DFT results

compound & symmetry & functional & calculated electronic band gap E$_g$ with SOC included [eV] \\
\hline
La2Pd3PtZn4 & P-4m2 & r2SCAN & 0.00 \\